DFT results

GGA-PBEsol run on tetragonal Ni5SiTi [P4/mmm], Fe_Ni center (12-fold site), 1 in 20 finished: substitution energy = 0.49 eV
r2SCAN+SOC run on rhombohedral AuBi6Pd (11-20) surface [R-3], 3.5 Å film finished: surface energy = 0.36 J/m2
r²SCAN run on monoclinic O4ScTa [P21], N_O center (site 4 of 4), 12.5% N finished: calculated widest gap near the Fermi level = 1.591 eV, calculated gap between filled and empty levels = 1.300 eV
r²SCAN run on monoclinic Ga4InP2Sb3 [Cm] (remark: doubtful: the average over energy may be far from the value at the Fermi level itself, and can even change the other way) finished: density of states within about 0.4 eV of the Fermi level = 0.025 states/eV per atom
GGA-PBEsol run on beta-Ti3Au [Pm-3n], Er substituting for Ti, 1 in 24 finished: density of states within about 0.4 eV of the Fermi level = 1.277 states/eV per atom, spin polarisation near the Fermi level = -11.45 %, net spin moment of the cell = 2.999 μB, largest spin moment on one atom = 2.615 μB
r²SCAN run on tetragonal La2PdRh2 (101) surface [P4/mbm], 6.9 Å film finished: mean distance to the nearest neighbour = 2.600 Å, distance between the film's outermost nuclei = 6.425 Å, shortest distance between two atoms = 2.349 Å
DD-RSH-CAM run on Li4Zn2SiGeS8 [C2] finished: median energy of the optical transitions = 8.570 eV
vdW-DF run on CaPd6Bi [P4/mmm] finished: density of states within about 0.4 eV of the Fermi level = 0.467 states/eV per atom
r²SCAN run on tetragonal CsCuF3 (101) surface [P4/mbm], 6.7 Å film finished: electron affinity = 4.97 eV
LDA run on tetragonal Al3AuNi4 [P4/mmm], In_Al center (site 1 of 3), 1 in 12 finished: density of states within about 0.4 eV of the Fermi level = 0.487 states/eV per atom
r²SCAN run on orthorhombic Au5Ta [Amm2] finished: lowest optical phonon at the zone centre (negative if imaginary) = 32.79 cm⁻¹
MACE-MPA-0 (machine-learned potential) run on tetragonal Al4Fe5Ga (110) surface [P4/mmm], 6.0 Å film finished: surface energy = 1.68 J/m2